Simulation summary

According to r2SCAN+rVV10, a free-standing wurtzite (P6_3mc) ZnO(10-10) slab with 6 cation layers (2×1 cell, with 1 × (3 O replaced by 2 N) on each face per 34 Å² cell) (remark: not checked against measurements) has a surface excess stress parallel to the cell edge of length 6.46 Å (positive values indicate tension) of -4.05 N/m, an in-plane surface stress normal to the 6.46 Å lattice vector (positive = tensile) of -1.80 N/m and a magnitude of the surface stress fxy (x along the 6.46 Å cell edge) of 0.00 N/m.